DFT results

GeAs2STe3 [Imm2], P = 1 GPa; DFT (PBE); lattice constant a 5.678 Å; lattice constant b 5.704 Å; lattice constant c 11.70 Å; density 5.588 g/cm³; mean distance to the nearest neighbour 2.571 Å; shortest distance from S to its first shell of neighbours 2.335 Å
LiGaS2 [P-3m1], (0001) biaxial strain, ε = +1.5%; hybrid DFT (HSE06); calculated band gap 2.38 eV; vs measured: unstrained LiGaS2 (Pna21): band gap 4.15 eV
epsilon-TaN [P-62m]; DFT (PBE); energy of formation -1.18 eV/atom; vs measured: TaN (phase not stated): formation enthalpy -58.2 kcal/mol (298 K)
TaWMo2As4 [P-6m2]; WC; energy of formation 0.44 eV/atom
orthorhombic perovskite LaInO3, +1.5% [010] uniaxial strain, lateral dimensions fixed; HSE06@PBE; calculated smallest direct gap 3.918 eV
TaNiGa2 [I4/mmm]; DFT (PBE); density of states within about 0.2 eV of the Fermi level 1.308 states/eV per atom; mean Fermi velocity 2.171 10⁵ m/s
rutile NbO2; DFT (PBEsol); density of states at the Fermi level 0.517 states/eV per atom
wurtzite AlSb, (0001) biaxial strain, ε = -1.2%; PBE+D4; energy relative to the unstrained cell 3.195 meV/atom; mean in-plane stress, positive in tension -1.505 GPa